bare a-InGaZnO4 surface, surface Zn atom (bonded to 3 O, and to N of the adsorbate; 1.6 Å below the adsorbate-free surface's top heavy atom) beside intact adsorbed HNMe2, adsorbate coverage of 0.86 per nm² / PBEsol ΔSCF on r2SCAN+rVV10 geometries (remark: its lab check passed, but had no case like this; one small patch, and a learned potential made the glass) / zinc 2p3/2 core-electron binding energy shift (ΔCEBE) from the same level in the substrate 0.21 eV
hydroxylated wurtzite ZnO(0001) (5.6 bridging OH/nm²), surface Zn atom (bonded to 4 O, and to N of the adsorbate; 0.7 Å below the adsorbate-free surface's top heavy atom) beside the adsorbed product of the step O-H* + Sn(NMe2)4 → O-Sn(NMe2)3* + HNMe2, adsorbate coverage of 0.92 per nm² / r2SCAN ΔSCF on r2SCAN+rVV10 geometries (remark: its lab check passed, but had no case like this; the slab has an unscreened polarization field; the slab's own field lowers the top's lines by roughly 0.2 eV against the substrate's; the product may have lower forms) / zinc 2p3/2 core-electron binding energy shift (ΔCEBE) from the same level in the substrate 0.09 eV / initial-state part of BE(Zn 2p3/2) − BE(substrate Zn 2p3/2) -0.26 eV